Calculated properties

Formula  Space group  Theory  Remark  ΔE_f [eV/atom]
LaYLuAlO6  R3, No. 146  DFT-PBEsol  -  -3.41
WMoRu3Ag3  Amm2, No. 38  TM  -  0.42
ordered Sn0.1Si0.4Ge0.5  Imm2, No. 44  DFT (LDA)  doubtful: it includes the strain energy of another functional's geometry  0.04
LiZrRhGe  F-43m, No. 216  PET-MAD-S 1.6 (machine-learned potential)  -  -0.71
Sc4Se3STe2  C2  DFT-PBEsol  -  -1.58
WTiMoS6  P3m1, No. 156  MS-B86bl  doubtful: it includes the strain energy of another functional's geometry  -0.83
CeIrPt  Imma, No. 74  SevenNet-l3i5 (machine-learned potential)  -  -0.89
LaBiO2Br2  P4mm, No. 99  DFT-PBEsol  -  -2.19
Ni5In  C2/m, No. 12  PET-OMat-S (machine-learned potential)  -  0.00
Ca3PdAs4  Immm, No. 71  SCAN  doubtful: it includes the strain energy of another functional's geometry  -1.01
SnPb3Ge4Si4  P1, No. 1  DFT-PBEsol  -  0.21
Ta4V2N3  C2/m, No. 12  DFT-PBEsol  -  -1.04